DFT results

Compound  Space group  System  Theory  Remark  Result
barium strontium zirconium oxide (BaSrZr2O6)  No. 121  -  PBEsol  -  calculated minimum vertical band gap 3.546 eV
sodium lithium telluride (NaLiTe)  No. 62  (010) surface, 9.1 Å film  HSE06  -  E_surf 0.40 J/m2
AuCu2  P63/mmc  neutral C interstitial, 36-atom cell, Cu-rich  PBEsol  -  formation energy 3.20 eV
W2NCl8  No. 2  S substitutional on Cl (SCl) (site 4 of 4), 1 in 24  HSE06  doubtful: the average over energy may be far from the value at the Fermi level itself, and can even change the other way  average DOS within approximately ±0.4 eV of the Fermi level 0.212 states/eV per atom
(100) alpha-WP2 surface  -  11.1 Å film  r²SCAN  -  E_surf 1.64 J/m2
tungsten ruthenium silicide (WRu3Si2)  No. 123  (110) surface, 8.1 Å film  r²SCAN  doubtful  average DOS within approximately ±0.2 eV of the Fermi level 0.456 states/eV per atom
intermetallic W3Mo3Al2  No. 25  -  PET-OMAD-S (machine-learned potential)  -  G_Hill 132.7 GPa; Young's modulus (Voigt–Reuss–Hill average) 335.8 GPa; Poisson's ratio (Hill) 0.266; longitudinal wave velocity of the polycrystalline aggregate 5.806 km s⁻¹; isotropic aggregate VS 3.281 km s⁻¹; elastic-constant Debye temperature TD 440.1 K
bismuth titanium oxide (Bi2Ti2O7)  No. 12  -  HSE06  -  V/N 15.2 A^3/atom
nickel vanadium oxide (NiVO4)  No. 12  -  PBEsol  -  net magnetization 0.09 μ_B/atom
intermetallic TaCu4Zn5  No. 123  neutral Cu antisite on the Ta site (CuTa), 40-atom cell  r²SCAN  -  average DOS within approximately ±0.4 eV of the Fermi level 0.294 states/eV per atom
yttrium iridium telluride (Y7Ir2Te2)  No. 44  -  MACE-MPA-0 (machine-learned potential)  -  G_Hill 31.44 GPa; Young's modulus (Voigt–Reuss–Hill average) 81.74 GPa; maximum zone-centre phonon frequency ω_max of the modelled cell 175.0 cm⁻¹; Poisson's ratio (Hill) 0.300; longitudinal wave velocity of the polycrystalline aggregate 3.950 km s⁻¹; isotropic aggregate VS 2.111 km s⁻¹
sodium ruthenium lead oxide (NaRuPb2O6)  No. 14  (001) surface, 8.1 Å film  HSE06  doubtful: it includes the strain energy of another functional's geometry  E_surf 0.39 J/m2
intermetallic TaPt9Cu2  No. 123  neutral Cu vacancy (VCu), 24-atom cell  r²SCAN  -  average nearest-neighbor outward relaxation at the defect site -0.016 Å; maximum atomic displacement in the host lattice 0.035 Å
Hf2CoNi6  C2/m  -  PET-OMat-S (machine-learned potential)  -  lowest ω_opt(Γ) (< 0 if imaginary) 89.20 cm⁻¹
intermetallic Y2IrIn  No. 123  Cd substitutional on In (CdIn), 1 in 8  HSE06  doubtful: it includes the strain energy of another functional's geometry  substitution energy 0.33 eV
cesium potassium sodium telluride (CsKNa2Te2)  No. 164  (10-10) surface, 13.9 Å film  WC  doubtful: it includes the strain energy of another functional's geometry  E_surf 0.52 J/m2